Calculated properties

GdBiO4(001) slab [P21/c, No. 14], thickness t = 3.9 Å; hybrid DFT (HSE06); largest spin moment on one atom 6.912 μB
VPtSe4, ultrathin sheet; DFT (PBEsol) (remark: doubtful: the moment doesn't fit the electron count, so bands are partly filled on this k-mesh); largest spin moment on one atom 0.916 μB
SrSnF6 [R-3, No. 148], neutral fluorine vacancy, 32-atom supercell; DFT (r2SCAN) (remark: doubtful: differences from other cells or methods may come from unequal k-meshes, smearings or other settings); largest spin moment on one atom 0.156 μB
Al8P7As [Amm2, No. 38], neutral phosphorus vacancy (site 2 of 5), 32-atom supercell; r²SCAN+D3(BJ); largest spin moment on one atom 0.079 μB
Sr2RuCuO6(100) slab [I4/m, No. 87], thickness t = 5.2 Å; hybrid DFT (HSE06); largest spin moment on one atom 0.859 μB
Hf2CrN3(001) slab [Immm, No. 71], thickness t = 4.6 Å; DFT (r2SCAN); largest spin moment on one atom 2.549 μB
Ba2CuF6 [Cmce]; r²SCAN+rVV10; largest spin moment on one atom 0.769 μB
CsCaMnCl6 [C2], (100) surface, 13.8 Å film; N12; largest spin moment on one atom 3.584 μB
V2OF4 [C2/c]; HISS; largest spin moment on one atom 1.589 μB
GdSbO4 [P2/c, No. 13]; optB86b-vdW+U+SOC; largest spin moment on one atom 6.800 μB; largest orbital moment on one atom, in size 0.008 μB
AgNCO [P21/m, No. 11], substitutional germanium on the oxygen site, 1-in-8 replacement; r²SCAN+D3(BJ) (remark: doubtful: the result may have an error that comes from the set-up or the analysis); largest spin moment on one atom 0.209 μB
dittmarite-type KH2NiPO5(100) slab, thickness t = 11.0 Å; hybrid DFT (HSE06); largest spin moment on one atom 1.763 μB
FrNaH2 [P4/nmm, No. 129], neutral hydrogen interstitial, 32-atom supercell; PBEsol+SOC (remark: doubtful: differences from other cells or methods may come from unequal k-meshes, smearings or other settings); largest spin moment on one atom 0.248 μB
Gd12AsO17 [P31m, No. 157]; DFT (PBEsol); largest spin moment on one atom 6.879 μB
TmSeO3Cl(010) slab [Pnma, No. 62], thickness t = 6.9 Å; DFT (PBEsol); largest spin moment on one atom 1.793 μB
U2SbN2(101) slab [I4/mmm, No. 139], thickness t = 7.3 Å; hybrid DFT (HSE06); largest spin moment on one atom 1.506 μB
CsFeF4 [Pbcm, No. 57]; WC (remark: not the ground state); largest spin moment on one atom 4.141 μB
Hf3VS2Se6 [Cm], sheet, 2 layers; HSE06+D3(BJ); largest spin moment on one atom 1.192 μB
Cr3Mn3O8 [C2/m, No. 12]; DFT (PBEsol) (remark: not the ground state; doubtful: the moment doesn't fit the electron count, so bands are partly filled on this k-mesh); largest spin moment on one atom 3.983 μB
MgNi2O5 [C2221, No. 20]; DFT (PBEsol); largest spin moment on one atom 0.712 μB
Cs2VF4 [I4/mmm], (100) surface, 10.6 Å film; DFT (PBEsol) (remark: not the ground state); largest spin moment on one atom 2.331 μB
Rb2VCl3F(100) slab [Immm, No. 71], thickness t = 10.5 Å; DFT (r2SCAN) (remark: not the ground state); largest spin moment on one atom 2.391 μB
rutile vanadium dioxide(101) slab, thickness t = 7.2 Å; HSE03; largest spin moment on one atom 1.269 μB
Mg3CoF8 [C2/m, No. 12]; LDA+U; largest spin moment on one atom 2.708 μB
CrSeI [Pmmn, No. 59], ultrathin sheet, number of layers: 2; DFT (r2SCAN); largest spin moment on one atom 3.155 μB
double perovskite Sr2CoNbO6 [Fm-3m, No. 225], substitutional rubidium on the strontium site, 1-in-8 replacement; DFT (r2SCAN); largest spin moment on one atom 3.127 μB
RbCuMnS2 [I-4m2, No. 119]; HLE17; largest spin moment on one atom 4.423 μB
NiGaAlO4 [Imma, No. 74]; HLE17 (remark: not the ground state); largest spin moment on one atom 1.577 μB
vanadium diselenide [R3m, No. 160], ultrathin sheet, number of layers: 2; r²SCAN+D3(BJ); largest spin moment on one atom 1.109 μB
CaIrO3-type sodium nickel fluoride; mBJ (remark: not the ground state); largest spin moment on one atom 1.868 μB; vs observed: NaNiF3 (orthorhombic, Pnma): ordered moment 2 μB (for Ni, 4.2 K)
IrMnO4 [I41md, No. 109]; r²SCAN+rVV10; largest spin moment on one atom 2.545 μB
RuGaF6 [R-3]; HLE16; largest spin moment on one atom 0.950 μB